indium oxide (In2O3) (Ia-3, no. 206), diffusion of In-site Hf via In vacancies, bixbyite, charge state -2 / DFT-HSE06 / migration barrier for 3D diffusion 3.07 eV / maximum saddle-point energy of jumps in which the solute moves 3.07 eV
BaGa4O7 (Pmn21, no. 31), O monovacancy, 4b (0.13, 0.72, 0.86) / DD-RSH-CAM (remark: further charges may be stable) / (+2/0) defect level above the top of the valence band 4.28 eV / (+2/0) defect level below the bottom of the conduction band 2.20 eV
Ba2YAlSe5 (P-1), Y vacancy, in the growth that favours it most / r2SCAN+rVV10 with HSE06 band edges / midgap formation energy 1.67 eV
Re2Se3S (P-1, no. 2) / r2SCAN+rVV10 / convex hull distance ΔE_hull 0.0 meV per atom / atomization energy per atom 5.05 eV per atom / mass per unit volume 8.72 g cm⁻³ / DFT+SOC formation energy -0.491 eV per atom
CaTiTeO6 (P312, no. 149), N-on-O substitution / DFT-HSE06 / (+1/0) defect level above the top of the valence band 1.37 eV / (+1/0) defect level below the bottom of the conduction band 2.93 eV / (0/-1) defect level above the top of the valence band 2.55 eV / (0/-1) defect level below the bottom of the conduction band 1.74 eV
BaSn0.7Zr0.3(PO4)2 (C2/m, no. 12), randomly mixed alloy / DFT-r2SCAN / E_form -2.74 eV per atom
ilmenite-type ZnGeO3 (R-3), interstitial Ge / DFT-HSE06 (remark: further charges may be stable) / (+4/+2) defect level above the top of the valence band 3.11 eV / (+4/+2) defect level below the bottom of the conduction band 1.31 eV / (+2/0) defect level above the top of the valence band 4.33 eV / (+2/0) defect level below the bottom of the conduction band 0.09 eV
SiAs4Se8 (F-43m, no. 216), neutral Se monovacancy, Wyckoff position 16e at (0.62, 0.62, 0.62), Se-rich limit / r2SCAN+rVV10 / energy of formation 1.23 eV
KHfS2F (P21/m, no. 11), Hf antisite on the K site, under the most favorable growth conditions for the defect / r2SCAN with HSE06 band edges / defect formation energy of the +2 charge state for EF at the valence band edge -1.71 eV
Pt0.746Pd0.254 (Fm-3m, no. 225), randomly mixed alloy / DFT-r2SCAN / ⟨dNN(Pd–Pd)⟩ 2.77 Å / average Pd–Pt nearest-neighbor distance 2.78 Å / ⟨dNN(Pt–Pt)⟩ 2.78 Å
Mg2Ni3P (R-3m), (0001) surface, ending in P over Mg / DFT-r2SCAN / vacuum work function 3.72 eV
NaSnS2 (R-3m), (0001) surface, ending in half a plane of Na over S / DFT-r2SCAN / outward displacement of the outermost Na atoms relative to the slab centre -0.36 Å
Cd2Sn2SbP3 (C2, no. 5), P monovacancy, 2b (0, 0.77, 0.5) / r2SCAN+rVV10 with HSE06 band edges (remark: further charges may be stable) / number of unpaired electrons in the 0 charge state 1 / number of unpaired electrons in the -1 charge state 0.00
CuGa2AsSe2 (I-4m2) / DFT-r2SCAN / calculated smallest direct gap 0.19 eV
hexagonal lithium peroxide, (10-12)-oriented surface, outermost layer O, subsurface Li, from the bulk band edges / DFT-HSE06 / CBM depth below vacuum 1.83 eV
KLiTe (P4/nmm, no. 129) / r2SCAN+rVV10 / shortest Li–Te distance 2.85 Å / shortest K–Li distance 3.51 Å